Computed values

Ru (0001), bare, tetrakis(dimethylamido)hafnium adsorbed on a full inhibitor layer of N,N-dimethylaniline (bound by PhNMe2 → C8H10N* + ½ H2; 1.9 per nm²), A = 1.57 nm² per cell / rev-vdW-DF2//r²SCAN+rVV10 (remark: not checked against measurements) / molecular adsorption energy (negative if bound) -0.77 eV
amorphous TiO2 with 4.1 OH per nm², MoO2Cl2 adsorbed on a full inhibitor layer of 3-hexyne (bound by hexyne + H* → C6H11*; 2.7 per nm²), 1.46 nm² cell / HSE06-D3(BJ)//r²SCAN+rVV10 (remark: not checked against measurements; one patch of a glass that a learned potential made) / molecular adsorption energy (negative if bound) -0.80 eV
amorphous SiO2 with 4.1 OH/nm², bis(ethylbenzene)molybdenum adsorbed on a full inhibitor layer of butylphosphonic acid (bound by BuPO3H2 + OH* → PC4H10O3* + H2O; 3.4 per nm²), less one molecule per cell,, A = 1.45 nm² per cell / optB88-vdW//r²SCAN+rVV10 (remark: not checked against measurements; a better pose may have been missed; one patch of a glass that a learned potential made; the slab has a lower form) / molecular adsorption energy (negative if bound) -1.21 eV
Mo (110), bare, TiCl4 adsorbed, A = 1.12 nm² per cell / rev-vdW-DF2//r²SCAN+rVV10 (remark: this method missed its lab check on desorption; the adsorbed molecule has a nearly broken bond) / molecular adsorption energy (negative if bound) -3.62 eV
a-Si3N4 with 4.3 NH2/nm² and 4.3 NH/nm², tetrakis(dimethylamido)hafnium adsorbed on a full inhibitor layer of pivalic acid (bound by tBuCOOH + NH2* → C5H9O2* + NH3; 3.4 per nm²), less one molecule per cell,, A = 1.16 nm² per cell / optB88-vdW//r²SCAN+rVV10 (remark: not checked against measurements; one patch of a glass that a learned potential made; the slab has a lower form) / molecular adsorption energy (negative if bound) -1.08 eV
W (110), bare, bis(tert-butylimido)bis(dimethylamido)molybdenum adsorbed on a full inhibitor layer of butanethiol (bound by BuSH → C4H9* + S* + ½ H2; 2.7 per nm²), less one molecule per cell,, A = 1.48 nm² per cell / r²SCAN+rVV10 (remark: not checked against measurements) / molecular adsorption energy (negative if bound) -1.08 eV
amorphous HfO2 with 6.7 OH/nm², dichlorobis(cyclopentadienyl)hafnium adsorbed on a full inhibitor layer of (dimethylamino)trimethylsilane (bound by SiMe3(NMe2) + H* → SiC3H9* + C2H7N; 2.5 per nm²), less one molecule per cell,, A = 1.19 nm² per cell / r²SCAN+rVV10 (remark: not checked against measurements; one patch of a glass that a learned potential made) / molecular adsorption energy (negative if bound) -1.06 eV
amorphous Al2O3 with 7.2 OH/nm², H2O adsorbed on a full inhibitor layer of acetic acid (bound by AcOH + OH* → C2H3O2* + H2O; 5.4 per nm²), A = 1.11 nm² per cell / r²SCAN+rVV10 (remark: this method missed its lab check on layers' densities and losses; one patch of a glass that a learned potential made; the slab has a lower form) / molecular adsorption energy (negative if bound) -1.04 eV
pristine TiN(100), isopropoxodimethylaluminium adsorbed, A = 1.16 nm² per cell / RPBE//r²SCAN+rVV10 (remark: not checked against measurements) / molecular adsorption energy (negative if bound) -0.72 eV
hydroxylated m-ZrO2(-111) with 4.5 × 10¹⁴ bridging OH/cm², bis(ethylcyclopentadienyl)ruthenium adsorbed on a full inhibitor layer of 3-hexyne (bound by hexyne + H* → C6H11*; 3.0 per nm²), A = 1.33 nm² per cell / r²SCAN+rVV10 (remark: not checked against measurements) / molecular adsorption energy (negative if bound) -0.68 eV
bare TiSi2 (C54) (001), bis(dimethylamino)dimethylsilane adsorbed, A = 1.57 nm² per cell / r²SCAN+rVV10 (remark: not checked against measurements; the slab has a lower form) / molecular adsorption energy (negative if bound) -1.28 eV